Crystal & System & Functional & Remark & Energy of the transition state relative to the neutral dangling bond alone, H2 in the gas and a hole at the valence edge of Si0.75Ge0.25 [eV] & Energy of the final state relative to the neutral dangling bond alone, H2 in the gas and a hole at the valence edge of Si0.75Ge0.25 [eV] \\
\hline
Si dangling bond with three Si back-bonds near the SiO2/Si0.75Ge0.25(001) interface, the Si0.75Ge0.25 strained to Si & 0.8 Å into the Si0.75Ge0.25 from interface 2, total charge +1, reaction: Si-H + H on an anion → bare Si + H2 & HSE06 & one path at one site in one model; the H2 is bound to the site; this method missed its lab check & 0.61 & 0.34 \\